DFT results

- MoN (molybdenum mononitride) (P6₃mc), at 10 GPa, started as wurtzite: PET-MAD-S 1.6 (machine-learned potential) enthalpy relative to the NiAs type structure 363.5 meV/atom
- MnS (manganese monosulfide) (F4̄3m), at 2 GPa: MACE-MPA-0 (machine-learned potential) enthalpy relative to the NiAs type structure 74.10 meV/atom